1. ordered Ge0.875Si0.125 (P-43m, no. 215): HSE (remark: doubtful: it includes the strain energy of another functional's geometry) enthalpy of formation 0.0 eV atom⁻¹
2. ordered InTa0.5Nb0.5O4 (P2, no. 3): N12-SX computed minimum vertical band gap 5.307 eV
3. MgScPtAu (F-43m, no. 216), same cell size and shape as MgScPtCu: GGA-PBEsol electronic density of states near the Fermi level (within about 0.2 eV) 0.441 states/eV per atom, mean Fermi speed 8.442 10⁵ m/s
4. LaGaOTe2 (Pca21, no. 29): SevenNet-l3i5 (machine-learned potential) enthalpy of formation -1.6 eV atom⁻¹
5. BaMg2As2 (I4/mmm, no. 139): vdW-DF-C09 computed bandgap energy 0.6 eV
6. Au2SiS3 (Cc): HSE cell volume per atom 24 Å^3/atom
7. MgYNi4 (F-43m): HSE cell volume per atom 14 Å^3/atom
8. VIr3 (Pm-3m), +3% uniaxial strain along [001]: r²SCAN electronic density of states near the Fermi level (within about 0.2 eV) 0.510 states/eV per atom, mean Fermi speed 5.052 10⁵ m/s, axial stress under uniaxial loading (tensile positive) 12.54 GPa
9. ordered InAs0.25P0.25Sb0.5 (I-4, no. 82), [001] axis strained uniaxially by -1%: GGA-PBEsol (remark: without LO-TO splitting) ω_max(Γ) 299 cm^-1
10. Ba4Te3O (Pm-3m, no. 221): HSE minimum optical phonon frequency ω_min at the Γ point (imaginary modes negative) -164.2 cm^-1
11. Zr2N2Te (P63/mmc, no. 194), -2% biaxial strain parallel to (0001): PET-MAD-S 1.6 (machine-learned potential) strain energy 12.53 meV/atom, avg. in-plane stress (+ = tension) -6.217 GPa
12. Nb2MoO8 (Cm, no. 8): DFT-LDA average electron effective mass 1.06 mₑ